Compound & Symmetry & Theory & Result \\
\hline
RbAu$_5$Sn$_4$ & P-3m1 & PBE & density 9.60 g/cm^3; energy relative to competing phases 63 meV atom⁻¹; cohesion energy 3.05 eV atom⁻¹; N(E$_F$) 0.33 per eV per atom \\
LaThPbSb & Pmm2 & PBEsol & density 8.79 g/cm^3; N(E$_F$) 0.28 per eV per atom \\